Cu (Fm-3m), In-Pd pair (In on Cu's site and Pd on Cu's site), 108-site supercell by r2SCAN (remark: not checked against measurements; only an order of magnitude, with no vibrational entropy) => base-10 logarithm of the mass-action constant for pair formation at 100 °C (dilute solution, concentrations per host atom) 2.4, base-10 logarithm of the mass-action constant for pair formation at 400 °C (dilute solution, concentrations per host atom) 2.0
cubic Al (Fm-3m, cubic), pair of Ru atoms, each substituting for Al,, 108-site supercell by PBEsol on rescaled r2SCAN geometries (remark: not checked against measurements; takes r2SCAN's k-mesh correction, which is too large for this functional; the interaction reaches far, so further shells and periodic images may matter; may not be converged with the k-mesh; only an order of magnitude, with no vibrational entropy) => base-10 logarithm of the mass-action constant for pair formation at 100 °C (dilute solution, concentrations per host atom) 3.9, base-10 logarithm of the mass-action constant for pair formation at 400 °C (dilute solution, concentrations per host atom) 2.7